Computed values

## the aqueous oxidation of the Si-Ge bond of SiH2(OH)-Ge(GeH3)3 (a cluster model of SiGe) by peracetic acid, 3 further explicit waters, etchant at 1 mol/L, multistep oxidation
ωB97M-V/SMD//B3LYP-D4 results
remark: this method missed its lab check; ωB97M-V's barriers for Ge and SiGe are far above those from measured etch rates
gas-phase electronic contribution to the activation free energy at 25 °C: 18.2 kJ mol⁻¹
implicit solvation term in ΔG‡ (25 °C): -12.5 kJ mol⁻¹
ZPE contribution to ΔG‡ at 25 °C: 7.3 kJ mol⁻¹
thermal enthalpy correction to ΔG‡ (excluding ZPE) at 25 °C: -0.9 kJ mol⁻¹
entropic barrier −TΔS‡ at 25 °C: 61.5 kJ mol⁻¹

## hydrolysis of the Ga–N bond in the GaN cluster model Ga(OH)2(H2O)-NHGa(OH)2(H2O) by H2O in aqueous solution, microsolvated by 3 additional waters, hydrolysis in pure water
ωB97M-V/SMD//B3LYP-D4 results
remark: this method missed its lab check; the metal has fewer neighbors than in many solids, so may react far more easily than its film; the metal may hold too few waters; ωB97M-V's barriers on metals are below measured ones; forms with a further bridge, which can be much lower, were left out
gas-phase electronic contribution to the activation free energy at 25 °C: 39.8 kJ mol⁻¹
implicit solvation term in ΔG‡ (25 °C): 23.8 kJ mol⁻¹
ZPE contribution to ΔG‡ at 25 °C: -5.4 kJ mol⁻¹
thermal enthalpy correction to ΔG‡ (excluding ZPE) at 25 °C: -2.0 kJ mol⁻¹
entropic barrier −TΔS‡ at 25 °C: 4.4 kJ mol⁻¹

## the aqueous cleavage of the Ga-O bond of Ga(OH)2(H2O)-OIn(OH)2(H2O) (a cluster model of an oxide of In, Ga, Zn or Sn, such as IGZO or ITO) by H3PO4, 3 further explicit waters, etchant at 1 mol/L, a path on which the metal first binds the new group
ωB97M-V/SMD//B3LYP-D4 results
remark: this method missed its lab check; the metal has fewer neighbors than in many solids, so may react far more easily than its film; the metal may hold too few waters; ωB97M-V's barriers on metals are below measured ones; forms with a further bridge, which can be much lower, were left out
gas-phase electronic contribution to the activation free energy at 25 °C: 64.9 kJ mol⁻¹
implicit solvation term in ΔG‡ (25 °C): -10.2 kJ mol⁻¹
ZPE contribution to ΔG‡ at 25 °C: -8.5 kJ mol⁻¹
thermal enthalpy correction to ΔG‡ (excluding ZPE) at 25 °C: -1.4 kJ mol⁻¹
entropic barrier −TΔS‡ at 25 °C: 3.2 kJ mol⁻¹

## the aqueous oxidation of the Si-Si bond of Si(OH)-Si at a corner of a ten-atom cage cut from silicon and capped with H, as on a (111) face (a cluster model of silicon) by HO2⁻, 3 further explicit waters, etchant at 1 mol/L, multistep oxidation
ωB97M-V/SMD//B3LYP-D4 results
remark: this method missed its lab check
gas-phase electronic contribution to the activation free energy at 25 °C: 39.5 kJ mol⁻¹
implicit solvation term in ΔG‡ (25 °C): -5.6 kJ mol⁻¹
ZPE contribution to ΔG‡ at 25 °C: -2.9 kJ mol⁻¹
thermal enthalpy correction to ΔG‡ (excluding ZPE) at 25 °C: -2.1 kJ mol⁻¹
entropic barrier −TΔS‡ at 25 °C: 7.1 kJ mol⁻¹

## the aqueous cleavage of the Ga-O bond of [Ga(OH)3-OSi(OH)3]⁻ (a cluster model of a silicate of Ga) by HCl, 3 further explicit waters, etchant at 1 mol/L, its parts already together, a path on which the metal first binds the new group
ωB97M-V/SMD//B3LYP-D4 results
remark: this method missed its lab check; the metal has fewer neighbors than in many solids, so may react far more easily than its film; the metal may hold too few waters; ωB97M-V's barriers on metals are below measured ones; forms with a further bridge, which can be much lower, were left out
gas-phase electronic contribution to the activation free energy at 25 °C: 50.5 kJ mol⁻¹
implicit solvation term in ΔG‡ (25 °C): 6.4 kJ mol⁻¹
ZPE contribution to ΔG‡ at 25 °C: -13.9 kJ mol⁻¹
thermal enthalpy correction to ΔG‡ (excluding ZPE) at 25 °C: -1.9 kJ mol⁻¹
entropic barrier −TΔS‡ at 25 °C: 2.7 kJ mol⁻¹

## Ge(SiH3)F2-SiH3 + H2O2 reaction in water (Ge–Si bond oxidation, cluster model of SiGe), 1 M etchant, +3 explicit H2O, multi-step oxidation
ωB97M-V/SMD//B3LYP-D4 results
remark: this method missed its lab check; ωB97M-V's barriers for Ge and SiGe are far above those from measured etch rates
gas-phase electronic contribution to the activation free energy at 25 °C: 34.0 kJ mol⁻¹
implicit solvation term in ΔG‡ (25 °C): -5.1 kJ mol⁻¹
ZPE contribution to ΔG‡ at 25 °C: -2.1 kJ mol⁻¹
thermal enthalpy correction to ΔG‡ (excluding ZPE) at 25 °C: 1.0 kJ mol⁻¹
entropic barrier −TΔS‡ at 25 °C: 46.3 kJ mol⁻¹

## the aqueous cleavage of the Si-Cl bond of SiCl(OH)2-Cl by OH⁻, 3 further explicit waters, etchant at 1 mol/L, direct path with no adduct
ωB97M-V/SMD//B3LYP-D4 results
remark: this method missed its lab check
gas-phase electronic contribution to the activation free energy at 25 °C: 75.2 kJ mol⁻¹
implicit solvation term in ΔG‡ (25 °C): -25.8 kJ mol⁻¹
ZPE contribution to ΔG‡ at 25 °C: -2.5 kJ mol⁻¹
thermal enthalpy correction to ΔG‡ (excluding ZPE) at 25 °C: -0.2 kJ mol⁻¹
entropic barrier −TΔS‡ at 25 °C: 0.4 kJ mol⁻¹

## the aqueous cleavage of the Si-N bond of Si(CH3)2(NH2)-NHSiH3 (a cluster model of SiCN) by H3PO4, 3 further explicit waters, etchant at 1 mol/L, associative path
ωB97M-V/SMD//B3LYP-D4 results
remark: this method missed its lab check; ωB97M-V's Si-N barriers are far below those from measured etch rates
gas-phase electronic contribution to the activation free energy at 25 °C: 103.1 kJ mol⁻¹
implicit solvation term in ΔG‡ (25 °C): -82.2 kJ mol⁻¹
ZPE contribution to ΔG‡ at 25 °C: 3.7 kJ mol⁻¹
thermal enthalpy correction to ΔG‡ (excluding ZPE) at 25 °C: -3.1 kJ mol⁻¹
entropic barrier −TΔS‡ at 25 °C: 6.7 kJ mol⁻¹

## aqueous cleavage of the Si-Si bond of SiH3-SiH3 (a cluster model of silicon) by water (helped by HF), 3 additional explicit water molecules, 1 M etchant, direct pathway without adduct formation
ωB97M-V/SMD//B3LYP-D4 results
remark: this method missed its lab check
gas-phase electronic contribution to the activation free energy at 25 °C: 167.7 kJ mol⁻¹
implicit solvation term in ΔG‡ (25 °C): -68.1 kJ mol⁻¹
ZPE contribution to ΔG‡ at 25 °C: -7.7 kJ mol⁻¹
thermal enthalpy correction to ΔG‡ (excluding ZPE) at 25 °C: 0.6 kJ mol⁻¹
entropic barrier −TΔS‡ at 25 °C: 44.8 kJ mol⁻¹

## the aqueous cleavage of the Ge-S bond of GeH2(OH)-SGeH3 (a cluster model of GeS2) by acid hydrolysis with H3O⁺, 3 further explicit waters, etchant at 1 mol/L, direct path with no adduct
ωB97M-V/SMD//B3LYP-D4 results
remark: this method missed its lab check; probably too high, as the hydronium must stay beside the bond
gas-phase electronic contribution to the activation free energy at 25 °C: 18.0 kJ mol⁻¹
implicit solvation term in ΔG‡ (25 °C): 30.8 kJ mol⁻¹
ZPE contribution to ΔG‡ at 25 °C: -0.9 kJ mol⁻¹
thermal enthalpy correction to ΔG‡ (excluding ZPE) at 25 °C: -2.6 kJ mol⁻¹
entropic barrier −TΔS‡ at 25 °C: 59.2 kJ mol⁻¹

## wet-etch reaction in which liquid water breaks the Ge-Ge bond of germanium modeled as a GeH(GeH3)2-GeH3 cluster, direct pathway with no adduct intermediate, in pure water, 3 extra water molecules treated explicitly
ωB97M-V/SMD//B3LYP-D4 results
remark: this method missed its lab check; rough, as its top isn't a saddle; ωB97M-V's barriers for Ge and SiGe are far above those from measured etch rates
gas-phase electronic contribution to the activation free energy at 25 °C: 314.7 kJ mol⁻¹
implicit solvation term in ΔG‡ (25 °C): -172.1 kJ mol⁻¹
ZPE contribution to ΔG‡ at 25 °C: -4.6 kJ mol⁻¹
thermal enthalpy correction to ΔG‡ (excluding ZPE) at 25 °C: 2.7 kJ mol⁻¹
entropic barrier −TΔS‡ at 25 °C: 36.1 kJ mol⁻¹

## GeH2(OH)-SnH3 + H2O2 reaction in water (Ge–Sn bond oxidation, cluster model of GeSn), 3 additional explicit water molecules, 1 M etchant, single-step oxidation
ωB97M-V/SMD//B3LYP-D4 results
remark: this method missed its lab check; B3LYP-D4 and ωB97M-V disagree, so the saddle may be misplaced; probably too high, as this functional overestimates saddles with a long O-O bond
gas-phase electronic contribution to the activation free energy at 25 °C: 31.6 kJ mol⁻¹
implicit solvation term in ΔG‡ (25 °C): 67.9 kJ mol⁻¹
ZPE contribution to ΔG‡ at 25 °C: 0.4 kJ mol⁻¹
thermal enthalpy correction to ΔG‡ (excluding ZPE) at 25 °C: -1.0 kJ mol⁻¹
entropic barrier −TΔS‡ at 25 °C: 54.2 kJ mol⁻¹

## the aqueous cleavage of the Hf-O bond of Hf(OH)3-OHf(OH)3 (a cluster model of HfO2) by F⁻, 3 further explicit waters, etchant at 1 mol/L, a path on which the metal first binds the new group
ωB97M-V/SMD//B3LYP-D4 results
remark: this method missed its lab check; the metal has fewer neighbors than in many solids, so may react far more easily than its film; the metal may hold too few waters; ωB97M-V's barriers on metals are below measured ones; forms with a further bridge, which can be much lower, were left out
gas-phase electronic contribution to the activation free energy at 25 °C: 48.7 kJ mol⁻¹
implicit solvation term in ΔG‡ (25 °C): 4.1 kJ mol⁻¹
ZPE contribution to ΔG‡ at 25 °C: -1.9 kJ mol⁻¹
thermal enthalpy correction to ΔG‡ (excluding ZPE) at 25 °C: -3.2 kJ mol⁻¹
entropic barrier −TΔS‡ at 25 °C: 5.5 kJ mol⁻¹

## aqueous oxidation of the Ge-H bond of GeH(GeH3)2-H (a cluster model of germanium) by H2O2 with NH3, 3 extra waters included explicitly, relative to the preassociated etchant at 1 M, single-step oxidation path
ωB97M-V/SMD//B3LYP-D4 results
remark: this method missed its lab check; B3LYP-D4 and ωB97M-V disagree, so the saddle may be misplaced; probably too high, as this functional overestimates saddles with a long O-O bond; ωB97M-V's barriers for Ge and SiGe are far above those from measured etch rates
gas-phase electronic contribution to the activation free energy at 25 °C: 136.5 kJ mol⁻¹
implicit solvation term in ΔG‡ (25 °C): -35.0 kJ mol⁻¹
ZPE contribution to ΔG‡ at 25 °C: -2.2 kJ mol⁻¹
thermal enthalpy correction to ΔG‡ (excluding ZPE) at 25 °C: 0.6 kJ mol⁻¹
entropic barrier −TΔS‡ at 25 °C: 54.8 kJ mol⁻¹

## H2SO4-induced splitting of SiF3-OSiH3 (SiO2 model cluster) at its Si–O bond under aqueous conditions, 3 extra explicit H2O, [preassociated etchant] = 1 M, associative mechanism
ωB97M-V/SMD//B3LYP-D4 results
remark: this method missed its lab check
gas-phase electronic contribution to the activation free energy at 25 °C: -29.7 kJ mol⁻¹
implicit solvation term in ΔG‡ (25 °C): 33.2 kJ mol⁻¹
ZPE contribution to ΔG‡ at 25 °C: 6.0 kJ mol⁻¹
thermal enthalpy correction to ΔG‡ (excluding ZPE) at 25 °C: -0.3 kJ mol⁻¹
entropic barrier −TΔS‡ at 25 °C: 56.5 kJ mol⁻¹

## aqueous Si-N scission with OH⁻ as the etching species (Si(OH)3-NHCH3 cluster for SiCN), 1 M etchant, 3 more waters treated explicitly, associative channel
ωB97M-V/SMD//B3LYP-D4 results
remark: this method missed its lab check; ωB97M-V's Si-N barriers are far below those from measured etch rates
gas-phase electronic contribution to the activation free energy at 25 °C: 68.6 kJ mol⁻¹
implicit solvation term in ΔG‡ (25 °C): -11.3 kJ mol⁻¹
ZPE contribution to ΔG‡ at 25 °C: -8.0 kJ mol⁻¹
thermal enthalpy correction to ΔG‡ (excluding ZPE) at 25 °C: 1.1 kJ mol⁻¹
entropic barrier −TΔS‡ at 25 °C: -3.1 kJ mol⁻¹

## wet-chemical oxidation of SiGe by aqueous peracetic acid as modeled at the Si-H bond of the SiH2(GeH3)-H cluster, 1 M etchant, +3 explicit H2O, multi-step oxidation
ωB97M-V/SMD//B3LYP-D4 results
remark: this method missed its lab check
gas-phase electronic contribution to the activation free energy at 25 °C: 106.8 kJ mol⁻¹
implicit solvation term in ΔG‡ (25 °C): -13.6 kJ mol⁻¹
ZPE contribution to ΔG‡ at 25 °C: -2.2 kJ mol⁻¹
thermal enthalpy correction to ΔG‡ (excluding ZPE) at 25 °C: 0.5 kJ mol⁻¹
entropic barrier −TΔS‡ at 25 °C: 46.4 kJ mol⁻¹

## wet-chemical oxidation of SiGe by aqueous peracetic acid as modeled at the Ge-H bond of the Ge(SiH3)2(OH)-H cluster, 3 additional explicit water molecules, 1 M etchant, single-step oxidation
ωB97M-V/SMD//B3LYP-D4 results
remark: this method missed its lab check; B3LYP-D4 and ωB97M-V disagree, so the saddle may be misplaced; probably too high, as this functional overestimates saddles with a long O-O bond; ωB97M-V's barriers for Ge and SiGe are far above those from measured etch rates
gas-phase electronic contribution to the activation free energy at 25 °C: 81.3 kJ mol⁻¹
implicit solvation term in ΔG‡ (25 °C): -2.6 kJ mol⁻¹
ZPE contribution to ΔG‡ at 25 °C: -2.8 kJ mol⁻¹
thermal enthalpy correction to ΔG‡ (excluding ZPE) at 25 °C: 1.5 kJ mol⁻¹
entropic barrier −TΔS‡ at 25 °C: 49.2 kJ mol⁻¹

## aqueous Si-O scission with H2F3⁻ as the etching species (SiF3-OSiH3 cluster for SiO2), 1 M etchant, 3 more waters treated explicitly, associative channel
ωB97M-V/SMD//B3LYP-D4 results
remark: this method missed its lab check
gas-phase electronic contribution to the activation free energy at 25 °C: 61.2 kJ mol⁻¹
implicit solvation term in ΔG‡ (25 °C): -42.3 kJ mol⁻¹
ZPE contribution to ΔG‡ at 25 °C: 0.5 kJ mol⁻¹
thermal enthalpy correction to ΔG‡ (excluding ZPE) at 25 °C: -2.3 kJ mol⁻¹
entropic barrier −TΔS‡ at 25 °C: 7.5 kJ mol⁻¹

## Al(OH)2(H2O)-SbH2 + H2O2 reaction in water (Al–Sb bond oxidation, cluster model of AlSb), 1 M etchant, +3 explicit H2O, multi-step oxidation
ωB97M-V/SMD//B3LYP-D4 results
remark: this method missed its lab check; the metal has fewer neighbors than in many solids, so may react far more easily than its film; the metal may hold too few waters; ωB97M-V's barriers on metals are below measured ones
gas-phase electronic contribution to the activation free energy at 25 °C: 114.3 kJ mol⁻¹
implicit solvation term in ΔG‡ (25 °C): -70.6 kJ mol⁻¹
ZPE contribution to ΔG‡ at 25 °C: -1.4 kJ mol⁻¹
thermal enthalpy correction to ΔG‡ (excluding ZPE) at 25 °C: -1.9 kJ mol⁻¹
entropic barrier −TΔS‡ at 25 °C: 7.3 kJ mol⁻¹

## aqueous Ge-H hydrolysis of the SiGe model cluster Ge(GeH3)2(SiH3)-H by H2O, direct pathway with no adduct intermediate, in pure water, 3 extra water molecules treated explicitly
ωB97M-V/SMD//B3LYP-D4 results
remark: this method missed its lab check; ωB97M-V's barriers for Ge and SiGe are far above those from measured etch rates
gas-phase electronic contribution to the activation free energy at 25 °C: 191.9 kJ mol⁻¹
implicit solvation term in ΔG‡ (25 °C): -38.3 kJ mol⁻¹
ZPE contribution to ΔG‡ at 25 °C: -7.7 kJ mol⁻¹
thermal enthalpy correction to ΔG‡ (excluding ZPE) at 25 °C: -2.7 kJ mol⁻¹
entropic barrier −TΔS‡ at 25 °C: 52.1 kJ mol⁻¹

## HF-induced Si–H bond rupture in SiF3-H in aqueous media, 1 M etchant, 3 more waters treated explicitly, associative channel
ωB97M-V/SMD//B3LYP-D4 results
remark: this method missed its lab check
gas-phase electronic contribution to the activation free energy at 25 °C: 131.4 kJ mol⁻¹
implicit solvation term in ΔG‡ (25 °C): -85.5 kJ mol⁻¹
ZPE contribution to ΔG‡ at 25 °C: -3.9 kJ mol⁻¹
thermal enthalpy correction to ΔG‡ (excluding ZPE) at 25 °C: -4.3 kJ mol⁻¹
entropic barrier −TΔS‡ at 25 °C: 10.5 kJ mol⁻¹

## the aqueous cleavage of the Si-H bond of Si(OH)2F-H by water, 3 further explicit waters, in pure water, associative path
ωB97M-V/SMD//B3LYP-D4 results
remark: this method missed its lab check
gas-phase electronic contribution to the activation free energy at 25 °C: 31.0 kJ mol⁻¹
implicit solvation term in ΔG‡ (25 °C): 5.5 kJ mol⁻¹
ZPE contribution to ΔG‡ at 25 °C: 3.9 kJ mol⁻¹
thermal enthalpy correction to ΔG‡ (excluding ZPE) at 25 °C: -3.9 kJ mol⁻¹
entropic barrier −TΔS‡ at 25 °C: 49.2 kJ mol⁻¹

## aqueous reaction of OH⁻ and N(CH3)4⁺ with Si(NH2)2F-NHSiH3 (a model cluster for Si3N4) that breaks the Si–N bond, 3 extra explicit H2O, [preassociated etchant] = 1 M, associative mechanism
ωB97M-V/SMD//B3LYP-D4 results
remark: this method missed its lab check; probably overstates the barrier, as another protonated group would leave first; ωB97M-V's Si-N barriers are far below those from measured etch rates
gas-phase electronic contribution to the activation free energy at 25 °C: 70.7 kJ mol⁻¹
implicit solvation term in ΔG‡ (25 °C): -6.2 kJ mol⁻¹
ZPE contribution to ΔG‡ at 25 °C: -14.1 kJ mol⁻¹
thermal enthalpy correction to ΔG‡ (excluding ZPE) at 25 °C: -0.7 kJ mol⁻¹
entropic barrier −TΔS‡ at 25 °C: 1.9 kJ mol⁻¹